Al₃PS₃ in Cc; r²SCAN+rVV10; volume 21.3 Å³ per atom
InTeBr in P2₁/c; r²SCAN+rVV10; energy of formation -0.69 eV per atom
Sr₃Cu₂O₄ in Amm2; r²SCAN; density 4.62 g/cm³; energy above competing phases 187 meV/atom; cohesive energy 4.75 eV/atom
K₃Cu₃Mn₂O₁₀ in Cm; r²SCAN+U; calculated band gap 1.15 eV